First-principles data

We ran ωB97M-V//r2SCAN+rVV10 on the reaction Zr* + 4 F* + 3 Hhfac(g) → Zr vacancy + ZrF(hfac)3(g) + 3 HF(g) at a top Zr atom (originally bonded to already come out onto the surface, 6.4 Å from its site, and has 6 F) on fluorinated m-ZrO2(-111) with 18.0 F/nm² (after surface restructuring, in a cell of 1.33 nm²) (remark: r2SCAN+rVV10 missed its lab check on which materials etch; the surface has many rebuilt forms, and lower ones may exist; the surface is metastable, as it has a lower form) and found that its overall reaction energy per removed atom is 1.90 eV.